Computed values

We ran r2SCAN+rVV10 on the (001) face of La2Te [I4/mmm] and found that its work function is 2.3 eV.
We ran r2SCAN on the (21-30) face of HfTiAl [P63/mmc] and found that its work function is 4.1 eV.
We ran r2SCAN on the (301) face of Cu8In [I4/mmm] and found that its work function is 4.7 eV.
We ran r2SCAN on the (111) face of MnCo2Ga4 [P4/mmm] and found that its work function is 4.3 eV.
We ran r2SCAN on the (310) face of TaMo3 [Pm-3n] and found that its work function is 4.2 eV.
We ran r2SCAN on the (130) face of La4SiO2 [Cmcm] and found that its work function is 2.7 eV.
When the (110) surface of AgCd7 [Fm-3m] is calculated with r2SCAN, the work function is 4.1 eV.
We ran r2SCAN on the (101) face of NiPtGe2 [P21/m] (treated as non-magnetic) and found that its work function is 5.0 eV.
We ran r2SCAN+rVV10 on the (121) face of AgPd3S4 [P42/m] and found that its work function is 5.6 eV.
When the (111) face of CoGa3 [P42/mnm] (treated as non-magnetic) is calculated with r2SCAN, the work function is 4.3 eV.
We ran r2SCAN on the (210) face of FeB2 [Pnma] (treated as non-magnetic) and found that its work function is 4.6 eV.
We ran r2SCAN on the (10-11) face of Mn2ScO6 [P-31m] and found that its work function is 6.7 eV.
When the (21-31) face of ThHg6 [R-3] is calculated with r2SCAN, the work function is 4.0 eV.
We ran r2SCAN+rVV10 on the (11-20) surface of Pt2In3 [P-3m1] and found that its work function is 4.7 eV.
When the (101) face of HoScOs [Pnma] is calculated with r2SCAN, the work function is 3.2 eV.
We ran r2SCAN+rVV10 on the (131) face of YCoGa2 [Cmmm] and found that its work function is 4.1 eV.